crystal & space group & theory & density of states N(E) averaged over approximately EF ± 0.4 eV [states/eV per atom] \\
\hline
tetragonal BaSr₂CaMg₄Co₄Ge₈ & I4/mmm, tetragonal & HSE06 & 0.396 \\